* triclinic Cu<sub>7</sub>B<sub>6</sub>Se<sub>6</sub> (P-1, #2): DFT (r2SCAN) net magnetization 0.0 Bohr magnetons per atom
* AgCu3O2 (Cmce), temperature: 300: Boltzmann equation in PET-MAD, on a structure that the potential relaxed and DFT didn't orientationally averaged κ<sub>ph</sub> at room temperature from the BTE with MLIP force constants 1.46 W/m·K, largest principal value of the lattice thermal conductivity tensor at room temperature (machine learning interatomic potential, phonon BTE) 1.74 W/m·K, MLIP-BTE phonon thermal conductivity at room temperature, minimised over all directions 1.29 W/m·K, ratio of maximum to minimum directional lattice thermal conductivity at room temperature from the Boltzmann transport equation with a machine learning interatomic potential 1.35, isotopically pure mean κ<sub>L</sub> at room temperature (MLIP, BTE) 1.46 W/m·K, mean ratio of phonon linewidth to phonon frequency at room temperature from the Boltzmann equation with MLIP force constants 6.17 %